{"formula": "Al₂SiO₅ in the amorphous state", "case": "reaction Al-O + H2 → Al-H + H-O of one molecule with one Al-O bond, one representative bond, d(Al–O) = 1.74 Å, forming ∠Al–O–Al = 100° and 129°, attacked Al bound to 4 O, leaving O to 3 Al", "xc": "transition-state theory on r²SCAN+rVV10", "remark": "not checked against measurements; a learned potential made the glass; other bonds change too; the search is unsure in glasses with a metal; the attacked bond doesn't fully break; a higher saddle may lie on the way; no tunnelling or back reaction", "log10 of the rate constant in s⁻¹ from the pre-reaction complex at 400 °C": 2.0, "log10 of the reaction rate per bond in s⁻¹ at 400 °C, in equilibrium with the gas at 1 bar": -13.6, "log10 of the rate constant in s⁻¹ from the pre-reaction complex at 900 °C": 6.4, "log10 of the reaction rate per bond in s⁻¹ at 900 °C, in equilibrium with the gas at 1 bar": -5.2}
{"formula": "In-Ga-O in the amorphous phase (In:Ga at. ratio 1:5)", "case": "Ga atom (bonded to 5 O; 3.26 Å from the defect) at an O vacancy (charge 0; the missing O was bonded to 3 Ga; nearest metals Ga at 1.5 Å, Ga at 1.6 Å, Ga at 2.1 Å, Ga at 3.3 Å and Ga at 3.4 Å)", "xc": "LAK on r²SCAN geometries", "remark": "such values missed their lab check; a learned potential made the glass", "⁷¹Ga QCC (C_Q) [MHz]": -16.3}